Calculations on the [001] step on the (110) surface of Cu (Fm-3m) (no reconstruction, monolayer-high, from the (430) vicinal surface with 8.8 Å wide terraces) with r²SCAN+rVV10 on rescaled PBEsol geometries (remark: rough, as it depends on the slab's thickness; such dipoles came out smaller than the few measured ones) yield a dipole moment per step-edge period μ_step (positive for a work function decrease) of 0.024 D.
With PBEsol, we obtain for the amorphous phase of AuAl2 (quenched from the melt) (remark: a learned potential made the glass) a density of states at the Fermi level of 0.32 states/(eV atom) and an energy above the Fm-3m crystal of 0.217 eV/atom.
Calculations on P substituting for Al at the Σ5 (310)[001] symmetric tilt grain boundary in CsCl-type RuAl (substituting on the most compressed Al site, one solute atom per 0.84 nm²) with r2SCAN (remark: not checked against measurements) yield an E_seg vs. substitutional solute in bulk RuAl (E_seg < 0: segregation favored) of -0.49 eV.
With B2GP-PLYP-D3(BJ)//ωB97X-D3(BJ), we obtain for gaseous HfCl3(OEt) (name: trichloro(ethoxo)hafnium) (remark: not checked against measurements) an IP_vert of 11.28 eV, an adiabatic ionisation potential (AIP) of 10.48 eV, an adiabatic electron affinity Eea of 0.52 eV and a vertical detachment energy (VDE) of the anion of 1.92 eV.
With r²SCAN-D4//ωB97X-D3(BJ), we obtain for the gas-phase dissociative ionization e⁻ + InH3(NHMe2) → InH3 + HNMe2⁺ + 2 e⁻ (remark: not checked against measurements) a minimum energy thermochemically required for the reaction at 0 K of 8.87 eV.
With HSE06 on r²SCAN geometries, we obtain for an In atom (bonded to 6 O at 2.07 to 2.51 Å) in amorphous InGaO_x (In/Ga = 1/1) (melt-quench model no. 2, without defects) (remark: such values missed their lab check, which had only other elements; a learned potential made the glass) a ¹¹⁵In NQCC (C_Q) of 276 MHz.
With transition-state theory on ωB97M-V//r²SCAN+rVV10, we obtain for the reaction O-H* + SiH3(NSi2H6) → O-SiH3* + disilazane (first ligand exchange) on hydroxylated α-Al2O3 substrate, (0001) face, bridging OH site density 15.3 nm⁻² (A = 1.37 nm² per surface cell) (remark: r2SCAN+rVV10 missed its lab check on barriers) a log10 of the rate coefficient in s⁻¹ for crossing the barrier out of the adsorbed state at 100 °C of -0.4, a log10 of the rate coefficient in s⁻¹ for crossing the barrier out of the adsorbed state at 200 °C of 2.2, a log10 of the rate coefficient in s⁻¹ for crossing the barrier out of the adsorbed state at 300 °C of 3.8 and a log10 of the rate coefficient in s⁻¹ for crossing the barrier out of the adsorbed state at 400 °C of 5.0.
With PW6B95-D3(BJ)//ωB97X-D3(BJ), we obtain for the gas-phase abstraction Ru(EtCp)(dmpd) + H → Ru(cyclo[C(CH2CH2)CHCHCHCH])(dmpd) + H2 (dmpd: 2,4-dimethylpentadienyl) (remark: the same calculation in ωB97M-V missed its lab check on transition metals' reaction enthalpies) a reaction enthalpy ΔHr (298 K) of 34.9 kJ/mol.
Calculations on acetylacetone (enol) adsorbed on hydroxylated monoclinic HfO2(001), with 7.6 bridging OH per nm² (coverage 0.95 per nm², intact) with r²SCAN+rVV10 (remark: at best metastable, as a reacted form is lower in r2SCAN+rVV10) yield an adsorption-induced deformation energy of the surface of 0.48 eV, an adsorbate deformation energy of 0.88 eV, an adsorbate-surface interaction energy E_int at the adsorbed geometry of -2.58 eV and a non-local van der Waals contribution to the adsorption energy of -0.40 eV.
Calculations on gaseous Mn(OH) (name: hydroxomanganese) with ωB97M-V//ωB97X-D3(BJ) yield a multiplicity of the most stable spin state of 7.
With rev-vdW-DF2, we obtain for Al(N(CH3)2)3I on Al-terminated Al3Ti(110) a net atoms-in-molecules (AIM) charge of the adsorbate of -1.13 e, a Δφ on adsorption at 1.87 nm² per adsorbate of -0.23 eV and a highest adsorbate normal-mode frequency (harmonic approximation) of 3071 cm^-1.
With r2SCAN, we obtain for NiAl (Pm-3m) ([100] tensile deformation with full transverse and shear relaxation) (remark: past the first instability in r2SCAN) a transverse strain perpendicular to the loading direction and to [010] at 40% tensile strain of -10.6 %, a transverse strain perpendicular to the loading direction and to [010] at 42.5% tensile strain of -10.8 %, a transverse strain perpendicular to the loading direction and to [010] at 45% tensile strain of -10.9 %, a transverse strain perpendicular to the loading direction and to [010] at 47.5% tensile strain of -11.1 %, a transverse strain perpendicular to the loading direction and to [010] at 50% tensile strain of -11.2 % and a transverse strain perpendicular to the loading direction and to [010] at 52.5% tensile strain of -11.3 %.
With rev-vdW-DF2//r²SCAN+rVV10, we obtain for HI adsorbed on Si(100)-(2×1), with one OH and one H on each dimer, and every OH on the same side of the row (coverage 0.85 per nm², intact) (remark: not checked against measurements; at best metastable, as a reacted form is lower in r2SCAN+rVV10) an E_slab+ads − E_slab − E_ads,free of -0.31 eV.
Calculations on the etch step (*O)3Si(OH) + HF(g) + NH3(g) → (*O)2SiF(OH) + *OH + NH3(g) (HF breaking the Si-O back bond, with NH3 as the proton's relay) on α-quartz SiO2(10-10) with 7.6 vicinal silanols per nm² (1.31 nm² cell) with HSE06-D3(BJ)//r²SCAN+rVV10 with a ωB97M-V cluster correction (remark: not checked against measurements; a better way to the gas may need less) yield an E_des of the gaseous product of 0.49 eV.
Calculations on H_i defect in amorphous In-Ga-Zn oxide, cation ratio In:Ga:Zn = 5:1:3 (charge -1, hydroxyl O bonded to Zn at 2.02 Å and In at 2.30 and 2.55 Å, next O at 2.15 Å from H) with r2SCAN (remark: a learned potential made the glass; this method's wavenumbers just missed their lab check) yield a harmonic O–H stretch wavenumber of 3587 cm^-1, an O-H bond length of 0.975 Å and a net Bader charge of H of 0.59 e.
Calculations on an F atom (in C2F3O2; bonded to C, and to Zr of the surface) of reacted CF3COOH (split into C2F3O2 (on Zr) and H (on O)) on (-111)-oriented monoclinic ZrO2 after surface hydroxylation (4.5 × 10¹⁴ OH/cm² in bridging sites) (θ = 0.75 nm⁻²) with PBEsol ΔSCF on r²SCAN+rVV10 geometries (remark: its lab check passed, but had no case like this; other products may be lower) yield a BE(F 1s) relative to E_vac of the surface prior to adsorption (single-line experimental calibration) of 693.05 eV.